r2SCAN+rVV10 run on 2H-WTe2, uniaxially strained by -0.75% along [11-20] (remark: doubtful) finished: onset of strong absorption (10 per μm) = 1.486 eV
HSE12s run on monoclinic Pb3MoO6 [C2/m, monoclinic] finished: onset of strong absorption (10 per μm) = 3.068 eV, reflectance at 589 nm = 22.92 %, refractive index at 589 nm = 2.837, extinction coefficient at 589 nm = 0.001, refractive index at 193 nm = 2.019, extinction coefficient at 193 nm = 1.447
RS-DDH run on tetragonal CaCu2GeS4 [I-42m, tetragonal] finished: onset of strong absorption (10 per μm) = 3.033 eV, reflectance at 589 nm = 21.01 %, refractive index at 589 nm = 2.692, extinction coefficient at 589 nm = 0.000, refractive index at 193 nm = 2.164, extinction coefficient at 193 nm = 1.208
HSE06 run on tetragonal Ca5Bi2O2 [P4/mmm, tetragonal] finished: onset of strong absorption (10 per μm) = 2.267 eV, reflectance at 589 nm = 27.19 %, refractive index at 589 nm = 3.140, extinction coefficient at 589 nm = 0.333, refractive index at 193 nm = 0.979, extinction coefficient at 193 nm = 1.829
r2SCAN run on monoclinic Al3BNP3 [Cm, monoclinic], under biaxial strain of +2% in the (010) plane finished: onset of strong absorption (10 per μm) = 2.767 eV, reflectance at 589 nm = 28.15 %, refractive index at 589 nm = 3.253, refractive index at 193 nm = 2.123, extinction coefficient at 193 nm = 2.642
rev-vdW-DF2 run on Sn2SeTe [Cm] finished: onset of strong absorption (10 per μm) = 0.969 eV, reflectance at 589 nm = 59.15 %, refractive index at 589 nm = 4.449, extinction coefficient at 589 nm = 3.725, refractive index at 193 nm = 0.955, extinction coefficient at 193 nm = 1.791
HSEsol run on monoclinic AsSeCl [P21/m, monoclinic] finished: onset of strong absorption (10 per μm) = 2.454 eV, reflectance at 589 nm = 34.66 %, refractive index at 589 nm = 3.853, extinction coefficient at 589 nm = 0.193, refractive index at 193 nm = 0.615, extinction coefficient at 193 nm = 2.198
HLE16 run on delafossite AgAlO2 [R-3m, rhombohedral], under uniaxial strain of +1.5% in the [11-20] direction, other dimensions fixed finished: onset of strong absorption (10 per μm) = 3.709 eV, reflectance at 589 nm = 12.37 %, refractive index at 589 nm = 2.085, extinction coefficient at 589 nm = 0.000, refractive index at 193 nm = 1.217, extinction coefficient at 193 nm = 1.004
mTASK run on orthorhombic MgZnGa2Al2O8 [Imm2, orthorhombic], under biaxial strain of -1% in the (001) plane finished: onset of strong absorption (10 per μm) = 6.693 eV, reflectance at 589 nm = 6.248 %, refractive index at 589 nm = 1.667, extinction coefficient at 589 nm = 0.000, refractive index at 193 nm = 1.876, extinction coefficient at 193 nm = 0.121
HSE06 run on tetragonal Rb2TlCl5 [I4mm, tetragonal], keeping the Cs2TlCl5 lattice finished: onset of strong absorption (10 per μm) = 4.253 eV, reflectance at 589 nm = 5.915 %, refractive index at 589 nm = 1.643, extinction coefficient at 589 nm = 0.000, refractive index at 193 nm = 1.770, extinction coefficient at 193 nm = 0.985
v2-sregTM run on monoclinic Na2ScBiSe2S2 [P2/m, monoclinic] finished: onset of strong absorption (10 per μm) = 2.474 eV, reflectance at 589 nm = 29.86 %, refractive index at 589 nm = 3.410, extinction coefficient at 589 nm = 0.011, refractive index at 193 nm = 1.051, extinction coefficient at 193 nm = 1.506
LAK run on monoclinic W2AlInO8 [Cm, monoclinic] finished: onset of strong absorption (10 per μm) = 3.103 eV, reflectance at 589 nm = 18.93 %, refractive index at 589 nm = 2.537, extinction coefficient at 589 nm = 0.091, refractive index at 193 nm = 1.733, extinction coefficient at 193 nm = 0.816